DFT results

Calculations on a Si–H defect pair (Si(Hf)–H(i)) in baddeleyite-type hafnium dioxide (charge 0, spin 1/2, about C1 symmetry, nucleus: O with 3 Hf at 2.06 to 2.16 Å, 2.85 Å from the atom with the most spin) with hybrid DFT (HSE06) (remark: this charge is never the stable one) yield a local p-channel spin population (PAW-sphere projection) of 0.014 electrons.
Calculations on Zr on Si's site next to a vacancy of Si in alpha-quartz SiO2 (P3221) (charge -1, spin 1/2, about C1 symmetry, nucleus: O with 1 Si at 1.59 Å and 1 Zr at 2.10 Å, part of the defect, 2.66 Å from the atom with the most spin) with hybrid DFT (HSE06) yield a local p-channel spin population (PAW-sphere projection) of 0.022 electrons.